First-principles data

[DFT (PBEsol)] Pca2₁ Hf0.5Zr0.5O2 with 6.25% Pb on cation sites, compensated by vacancies on 3.12% of O sites, stress-free, one Hf15Zr15Pb2O62 SQS, monodomain, 1 = long axis, 3 = polarization direction with fluorite as the nonpolar reference (remark: not checked against measurements): piezoelectric constant d33 = -2.0 pm/V, piezoelectric constant d31 = -2.7 pm/V, piezoelectric constant d32 = -3.5 pm/V, piezoelectric constant d15 = -2.8 pm/V, piezoelectric constant d24 = 8.1 pm/V, piezoelectric constant d33,f of a clamped film (along c) = -3.97 pm/V
[hybrid DFT (HSE06)] Er-doped wurtzite GaN with Er on 41.7% of cation sites, stress-free, Ga28Er20N48 SQS supercell, one configuration, monodomain (remark: the same calculation in r2SCAN+rVV10 missed its lab check): piezoelectric constant d33 = 19.8 pm/V, piezoelectric constant d31 = -8.3 pm/V, piezoelectric constant d15 = -4.5 pm/V, piezoelectric constant d33,f of a clamped film (along c) = 9.72 pm/V
[DFT (r2SCAN)] Zn/Hf co-substituted wurtzite GaN with cation-site fractions of 4.17% Zn and 4.17% Hf, stress-free, Ga44Zn2Hf2N48 SQS supercell, one configuration, monodomain (remark: the same calculation in r2SCAN+rVV10 missed its lab check): piezoelectric constant d33 = 3.1 pm/V, piezoelectric constant d31 = -1.5 pm/V, piezoelectric constant d15 = -3.0 pm/V, piezoelectric constant d33,f of a clamped film (along c) = 2.23 pm/V
[hybrid DFT (HSE06)] polar orthorhombic (Pca21) HfO2 with Ca on 6.25% of the cation sites and Mo on 6.25% of the cation sites, stress-free, one Hf28Ca2Mo2O64 SQS, monodomain, 1 = long axis, 3 = polarization direction with fluorite as the nonpolar reference (remark: not checked against measurements): piezoelectric constant d33 = -2.2 pm/V, piezoelectric constant d31 = -11.0 pm/V, piezoelectric constant d32 = -2.0 pm/V, piezoelectric constant d15 = -6.6 pm/V, piezoelectric constant d24 = 6.5 pm/V, piezoelectric constant d33,f of a clamped film (along c) = -4.76 pm/V
[r²SCAN+rVV10] polar orthorhombic (Pca21) HfO2 with Y on 12.5% of the cation sites, Ce on 6.25% of the cation sites and compensating vacancies on 3.12% of the O sites, stress-free, one quasi-random Hf26Y4Ce2O62 cell, single domain, axis 1 the long one and 3 along the polarization as counted from fluorite (remark: not checked against measurements; the polar phase is strongly distorted): piezoelectric constant d33 = -0.9 pm/V, piezoelectric constant d31 = 1.0 pm/V, piezoelectric constant d32 = -1.7 pm/V, piezoelectric constant d15 = 3.5 pm/V, piezoelectric constant d24 = 7.8 pm/V, piezoelectric constant d33,f of a clamped film (along c) = -1.24 pm/V
[hybrid DFT (HSE06)] w-Al0.75Sc0.25N:(Hf,C) with Hf substituting 2.08% of cations and C substituting 2.08% of anions, stress-free, Al35Sc12HfCN47 SQS supercell, one configuration, monodomain (remark: the same calculation in r2SCAN+rVV10 missed its lab check): piezoelectric constant d33 = 17.6 pm/V, piezoelectric constant d31 = -6.3 pm/V, piezoelectric constant d15 = -2.3 pm/V, piezoelectric constant d33,f of a clamped film (along c) = 10.52 pm/V
[hybrid DFT (HSE06)] polar orthorhombic (Pca21) ZrO2 with Gd on 3.12% of the cation sites and Ta on 3.12% of the cation sites, stress-free, one Zr30GdTaO64 SQS, monodomain, 1 = long axis, 3 = polarization direction with fluorite as the nonpolar reference (remark: not checked against measurements): piezoelectric constant d33 = -1.8 pm/V, piezoelectric constant d31 = -5.1 pm/V, piezoelectric constant d32 = -2.4 pm/V, piezoelectric constant d15 = -4.2 pm/V, piezoelectric constant d24 = 7.6 pm/V, piezoelectric constant d33,f of a clamped film (along c) = -3.80 pm/V
[hybrid DFT (HSE06)] w-Al0.75Sc0.25N:(Zn,O) with Zn substituting 4.17% of cations and O substituting 4.17% of anions, stress-free, Al34Sc12Zn2N46O2 SQS supercell, one configuration, monodomain (remark: the same calculation in r2SCAN+rVV10 missed its lab check): piezoelectric constant d33 = 15.2 pm/V, piezoelectric constant d31 = -5.7 pm/V, piezoelectric constant d15 = -2.7 pm/V, piezoelectric constant d33,f of a clamped film (along c) = 9.27 pm/V